First-principles data

Formula & Case & Theory & Remark & Result \\
\hline
Si-O bond breaking by H2O in the water-solvated Si(OH)3-OSi(OH)3 cluster model of SiO2 & no further explicit waters, etchant at 1 mol/L, associative path & ωB97M-V/SMD//B3LYP-D4 & this method missed its lab check & Gibbs energy of activation at 25 °C taken as the largest increase from the reactants or any preceding minimum 135.2 kJ mol⁻¹; log10(k_Eyring/s⁻¹) per bond at 25 °C in pure water -10.9 \\
a parallel bilayer of PtS2 on H-MoTe2 midway between AbA BcA and AbA CaB stacking & sites lettered from the bottom, anions in capitals, strained to a common lattice & rev-vdW-DF2 & not checked against measurements; sensitive to the choice of valence shells & relative energy vs. AbA BcA stacking 37.75 meV per unit cell; interlayer distance between facing atomic planes 3.233 Å \\
a Si dangling bond (backed by two Si and one Ge) near the interface of HfO2/SiO2 on Si0.5Ge0.5(001) strained to Si & 0.6 Å into the Si0.5Ge0.5 from interface 1, the upper (001) face of Si0.5Ge0.5 against SiO2 & TASK & one site in one model; the same calculation in HSE06 failed its lab check on Si and SiC & disproportionation energy U_eff for 2 D^q → D^(q+1) + D^(q−1), q = 0 0.62 eV \\
Si2Cl6/H/Si0.5Ge0.5(100)-(2×1) with 1 ML H, i.e. one H per surface dimer atom & coverage 0.82 per nm², intact & r2SCAN+rVV10 & one random arrangement of the alloy & Q_Bader(adsorbate), net -0.05 e; vacuum level shift ΔE_vac due to adsorption 0.08 eV \\